Simulation summary

At the r2SCAN + spin-orbit coupling + Boltzmann transport with a constant relaxation time level, YNiAl2 in Cmcm, no. 63 (r2SCAN structure, axes a < c < b) (remark: the same calculation in r2SCAN missed its lab check on Hall coefficients for a constant mean free path; a component's sign depends on the scattering that is assumed; so anisotropic that a polycrystal's value can lie far from the mean) shows an ordinary RH (B ∥ a, B → 0, 295 K) of 0.582 ×10⁻¹⁰ m³/C, an ordinary low-field Hall coefficient RH for B ∥ b at 295 K (negative for electrons) of 2.86 ×10⁻¹⁰ m³/C, an ordinary weak-field Hall coefficient at 295 K with the field along the c axis (negative for electron-like carriers) of 3.39 ×10⁻¹⁰ m³/C and a directional mean of the ordinary Hall coefficient for ωcτ ≪ 1 at 295 K (RH < 0 for electrons) of 2.28 ×10⁻¹⁰ m³/C.
According to LAK + Boltzmann transport with a constant mean free path, Zr5GaSn3 in P63/mcm, no. 193 (r2SCAN structure) (remark: the same calculation in r2SCAN missed its lab check; the mean Hall coefficient's sign depends on the scattering that is assumed; may not be converged; so anisotropic that a polycrystal's value can lie far from the mean) has an ordinary RH (B ∥ a, B → 0, 295 K) of -0.898 ×10⁻¹⁰ m³/C, an ordinary weak-field Hall coefficient at 295 K with the field along the c axis (negative for electron-like carriers) of -1.67 ×10⁻¹⁰ m³/C and a directional mean of the ordinary Hall coefficient for ωcτ ≪ 1 at 295 K (RH < 0 for electrons) of -1.16 ×10⁻¹⁰ m³/C.
According to HSE06 + Boltzmann transport with a constant mean free path, WBe12 in I4/mmm (r2SCAN structure) (remark: the same calculation in r2SCAN missed its lab check; a component's sign depends on the scattering that is assumed) has an ordinary RH (B ∥ a, B → 0, 295 K) of -0.737 ×10⁻¹⁰ m³/C, an ordinary weak-field Hall coefficient at 295 K with the field along the c axis (negative for electron-like carriers) of -1.77 ×10⁻¹⁰ m³/C and a directional mean of the ordinary Hall coefficient for ωcτ ≪ 1 at 295 K (RH < 0 for electrons) of -1.08 ×10⁻¹⁰ m³/C.
At the r2SCAN + Boltzmann transport with a constant relaxation time level, BaPd2Sb2 in P4/nmm, no. 129 (r2SCAN structure) (remark: this method missed its lab check on Hall coefficients for a constant mean free path; so anisotropic that a polycrystal's value can lie far from the mean) shows an ordinary RH (B ∥ a, B → 0, 295 K) of 0.976 ×10⁻¹⁰ m³/C, an ordinary weak-field Hall coefficient at 295 K with the field along the c axis (negative for electron-like carriers) of -1.72 ×10⁻¹⁰ m³/C and a directional mean of the ordinary Hall coefficient for ωcτ ≪ 1 at 295 K (RH < 0 for electrons) of 0.077 ×10⁻¹⁰ m³/C.
At the LAK + Boltzmann transport with a constant mean free path level, hexagonal barium titanium trisulfide in P63/mmc, no. 194 (r2SCAN structure) (remark: the same calculation in r2SCAN missed its lab check; its Fermi surface is small, so slight doping could change this greatly; it has a gap, or nearly one, in some functional, so may be no metal; a component's sign depends on the scattering that is assumed; may not be converged) shows an ordinary RH (B ∥ a, B → 0, 295 K) of -388 ×10⁻¹⁰ m³/C, an ordinary weak-field Hall coefficient at 295 K with the field along the c axis (negative for electron-like carriers) of -7.85 ×10⁻¹⁰ m³/C and a directional mean of the ordinary Hall coefficient for ωcτ ≪ 1 at 295 K (RH < 0 for electrons) of -261 ×10⁻¹⁰ m³/C.
According to HSE06 + Boltzmann transport with a constant mean free path, YNi12B6 in R-3m, no. 166 (r2SCAN structure) (remark: the same calculation in r2SCAN missed its lab check) has an ordinary RH (B ∥ a, B → 0, 295 K) of -0.973 ×10⁻¹⁰ m³/C, an ordinary weak-field Hall coefficient at 295 K with the field along the c axis (negative for electron-like carriers) of 0.197 ×10⁻¹⁰ m³/C and a directional mean of the ordinary Hall coefficient for ωcτ ≪ 1 at 295 K (RH < 0 for electrons) of -0.583 ×10⁻¹⁰ m³/C.
At the r2SCAN + Boltzmann transport with a constant relaxation time level, Li3Al2 in R-3m, no. 166 (r2SCAN structure) (remark: this method missed its lab check on Hall coefficients for a constant mean free path) shows an ordinary RH (B ∥ a, B → 0, 295 K) of 1.69 ×10⁻¹⁰ m³/C, an ordinary weak-field Hall coefficient at 295 K with the field along the c axis (negative for electron-like carriers) of 4.53 ×10⁻¹⁰ m³/C and a directional mean of the ordinary Hall coefficient for ωcτ ≪ 1 at 295 K (RH < 0 for electrons) of 2.63 ×10⁻¹⁰ m³/C.
At the PBEsol + Boltzmann transport with a constant relaxation time level, TaPd in P4/nmm, no. 129 (r2SCAN structure) (remark: the same calculation in r2SCAN missed its lab check on Hall coefficients for a constant mean free path; a component's sign depends on the scattering that is assumed; so anisotropic that a polycrystal's value can lie far from the mean) shows an ordinary RH (B ∥ a, B → 0, 295 K) of 1.45 ×10⁻¹⁰ m³/C, an ordinary weak-field Hall coefficient at 295 K with the field along the c axis (negative for electron-like carriers) of -0.083 ×10⁻¹⁰ m³/C and a directional mean of the ordinary Hall coefficient for ωcτ ≪ 1 at 295 K (RH < 0 for electrons) of 0.939 ×10⁻¹⁰ m³/C.
At the LAK + Boltzmann transport with a constant mean free path level, HgIn in R-3m, no. 166 (r2SCAN structure) (remark: the same calculation in r2SCAN missed its lab check) shows an ordinary RH (B ∥ a, B → 0, 295 K) of -0.406 ×10⁻¹⁰ m³/C, an ordinary weak-field Hall coefficient at 295 K with the field along the c axis (negative for electron-like carriers) of -0.456 ×10⁻¹⁰ m³/C and a directional mean of the ordinary Hall coefficient for ωcτ ≪ 1 at 295 K (RH < 0 for electrons) of -0.422 ×10⁻¹⁰ m³/C.
According to LAK + Boltzmann transport with a constant mean free path, A15 Mo3Sn (r2SCAN structure) (remark: the same calculation in r2SCAN missed its lab check; the mean Hall coefficient's sign depends on the scattering that is assumed) has a normal Hall coefficient at 295 K (low field, negative for n-type conduction) of -0.104 ×10⁻¹⁰ m³/C.
According to r2SCAN + spin-orbit coupling + Boltzmann transport with a constant mean free path, Ba7Al13 in P-3m1, no. 164 (r2SCAN structure) (remark: the same calculation in r2SCAN missed its lab check; a component's sign depends on the scattering that is assumed; so anisotropic that a polycrystal's value can lie far from the mean) has an ordinary RH (B ∥ a, B → 0, 295 K) of 8.10 ×10⁻¹⁰ m³/C, an ordinary weak-field Hall coefficient at 295 K with the field along the c axis (negative for electron-like carriers) of 1.55 ×10⁻¹⁰ m³/C and a directional mean of the ordinary Hall coefficient for ωcτ ≪ 1 at 295 K (RH < 0 for electrons) of 5.92 ×10⁻¹⁰ m³/C.
According to r2SCAN + Boltzmann transport with electron-phonon scattering, Ti2Ag in I4/mmm, no. 139 (remark: this method missed its lab check on Hall coefficients for a constant mean free path) has an ordinary RH (B ∥ a, B → 0, 295 K) of 2.67 ×10⁻¹⁰ m³/C, an ordinary weak-field Hall coefficient at 295 K with the field along the c axis (negative for electron-like carriers) of 2.38 ×10⁻¹⁰ m³/C, a directional mean of the ordinary Hall coefficient for ωcτ ≪ 1 at 295 K (RH < 0 for electrons) of 2.57 ×10⁻¹⁰ m³/C and a Hall mobility μH limited by electron-phonon scattering (T = 295 K, from orientationally averaged quantities) of 11 cm2/V·s.
At the PBEsol + Boltzmann transport with a constant mean free path level, CsAuCl3 in Pm-3m (r2SCAN structure) (remark: the same calculation in r2SCAN missed its lab check; without dispersion, so weakly bound layers or chains may lie too far apart) shows a normal Hall coefficient at 295 K (low field, negative for n-type conduction) of 4.99 ×10⁻¹⁰ m³/C.
According to PBEsol + Boltzmann transport with a constant relaxation time, Sr3In4Pb in Cmcm (r2SCAN structure, axes a < b < c) (remark: the same calculation in r2SCAN missed its lab check on Hall coefficients for a constant mean free path; the mean Hall coefficient's sign depends on the scattering that is assumed; so anisotropic that a polycrystal's value can lie far from the mean) has an ordinary RH (B ∥ a, B → 0, 295 K) of -21.3 ×10⁻¹⁰ m³/C, an ordinary low-field Hall coefficient RH for B ∥ b at 295 K (negative for electrons) of 22.8 ×10⁻¹⁰ m³/C, an ordinary weak-field Hall coefficient at 295 K with the field along the c axis (negative for electron-like carriers) of 48.6 ×10⁻¹⁰ m³/C and a directional mean of the ordinary Hall coefficient for ωcτ ≪ 1 at 295 K (RH < 0 for electrons) of 16.7 ×10⁻¹⁰ m³/C.
According to r2SCAN + Boltzmann transport with a constant relaxation time, B2 YMg in Pm-3m (r2SCAN structure) (remark: this method missed its lab check on Hall coefficients for a constant mean free path; the mean Hall coefficient's sign depends on the scattering that is assumed) has a normal Hall coefficient at 295 K (low field, negative for n-type conduction) of 0.377 ×10⁻¹⁰ m³/C.
At the r2SCAN + spin-orbit coupling + Boltzmann transport with a constant mean free path level, Mg3Ir in P63/mmc (r2SCAN structure) (remark: the same calculation in r2SCAN missed its lab check) shows an ordinary RH (B ∥ a, B → 0, 295 K) of 1.18 ×10⁻¹⁰ m³/C, an ordinary weak-field Hall coefficient at 295 K with the field along the c axis (negative for electron-like carriers) of 1.19 ×10⁻¹⁰ m³/C and a directional mean of the ordinary Hall coefficient for ωcτ ≪ 1 at 295 K (RH < 0 for electrons) of 1.18 ×10⁻¹⁰ m³/C.